Calculated properties

HSE06 hybrid DFT run on Te₂O₂I₇Br in P1, #1 finished: calculated smallest direct gap = 2.151 eV
M08-SO run on MnMgC₂O₆ in R3̄, #148 finished: calculated band gap = 9.20 eV
PBE0+SOC run on Bi₄Sr₃BaCs₄ in I4̄2m, #121 finished: shear modulus (Hill average) = 6.29 GPa, Young's modulus (Hill average) = 16.30 GPa, highest zone-centre vibration of the computed cell = 131.5 cm⁻¹, energy of mixing from CsSrBi and CsBaBi in the P4/nmm structure = 2.838 meV/atom, Poisson's ratio (Hill average) = 0.295, longitudinal speed of sound in a polycrystal = 2.145 km/s
DFT-LDA run on Sn₃Cd₅Se₈ in R3̄m, #166, +3% biaxial strain in the (0001) plane, other dimensions held finished: density of states within about 0.4 eV of the Fermi level = 0.146 states/eV per atom, energy relative to the unstrained cell = 19.75 meV/atom, mean in-plane stress, positive in tension = 4.198 GPa
PET-OMAD-S (machine-learned potential) run on cubic cadmium peroxide in Pa3̄, #205, -2.4% biaxial strain in the (110) plane finished: energy relative to the unstrained cell = 7.030 meV/atom, mean in-plane stress, positive in tension = -3.714 GPa
rVV10 run on Al₂TeS₄ in C2/m, #12 finished: mean electron mass = 0.38 m_e
HSE03 run on MgAuCuSn in F-43m, on the lattice of MgNiCuSn finished: density of states within about 0.2 eV of the Fermi level = 0.185 states/eV per atom, mean Fermi velocity = 10.82 10⁵ m/s
DFT (PBEsol) run on Zr2CP in P4/mmm finished: longitudinal speed of sound in a polycrystal = 7.472 km/s, transverse speed of sound in a polycrystal = 4.443 km/s, elastic Debye temperature = 588.0 K
evGW@r²SCAN run on Zn₂MgS₃ in P31m, #157 finished: calculated band gap = 4.53 eV
HSE06 hybrid DFT run on SnZnAg₂S₃Te in Cm, #8 finished: calculated smallest direct gap = 0.938 eV
r2SCAN meta-GGA run on MgBa₃O in Pm3̄m, #221 finished: density of states within about 0.2 eV of the Fermi level = 0.898 states/eV per atom, shear modulus (Hill average) = 12.42 GPa, Young's modulus (Hill average) = 32.56 GPa, elastic constant C11 = 36.32 GPa, elastic constant C12 = 24.96 GPa, elastic constant C44 = 20.81 GPa
MACE-MPA-0 (machine-learned potential) run on Sc₆Mg₂C in Fm3̄m, #225 finished: energy of formation = -0.19 eV/atom
r2SCAN meta-GGA run on Bi₃Sr₂ in Immm, #71 finished: bulk modulus = 38 GPa
LC-ωPBE run on anatase-type tin dioxide in I4₁/amd, #141 finished: calculated smallest direct gap = 9.512 eV; vs experimental value: SnO2 (P42/mnm): band gap 3.6 eV (n-type)
rVV10 run on WMoSe₂Te₂ in P3m1, #156 finished: lowest optical phonon at the zone centre (negative if imaginary) = 22.34 cm⁻¹
DFT (PBEsol) run on Cs₂TeF₄Cl₂ in I4/mmm, #139 finished: hole mass (harmonic mean over directions) = 2.594 m_e, shear modulus (Hill average) = 3.42 GPa, Young's modulus (Hill average) = 9.41 GPa, Poisson's ratio (Hill average) = 0.374, longitudinal speed of sound in a polycrystal = 2.277 km/s
PET-MAD-S 1.6 (machine-learned potential) run on Sn₂YMg in P4/mmm, #123 finished: energy of formation = -0.54 eV/atom
DFT-LDA run on ZnCdSSe in R3m, #160 (remark: without LO-TO splitting) finished: top optical phonon = 341 cm-1
r2SCAN meta-GGA run on Zn₃BeO₄ in P4̄m2, #115 finished: density = 5.376 g/cm³, mean distance to the nearest neighbour = 1.868 Å, lattice constant a = 3.034 Å, lattice constant c = 9.031 Å, mean distance from the O site to its 4 nearest neighbours = 1.897 Å
PET-OMat-S+D3(BJ) (machine-learned potential) run on methane in I4̄3m, #217, at 1 GPa (remark: without LO-TO splitting) finished: top optical phonon = 3102 cm-1
HSE06 hybrid DFT run on Ga₃AgBa in I4mm, #107 finished: lowest optical phonon at the zone centre (negative if imaginary) = 67.03 cm⁻¹
HSE06 hybrid DFT run on MoNb₂ in P4/mmm, #123 finished: calculated band gap = 0.00 eV
PET-OMat-S (machine-learned potential) run on Cu₂MgGeTe₄ in I4̄2m, #121 finished: bulk modulus = 46 GPa
DFT-LDA run on In2Al2SbAs3 in P-4m2, +0.75% uniaxial strain along [001] (remark: without LO-TO splitting) finished: top optical phonon = 356 cm-1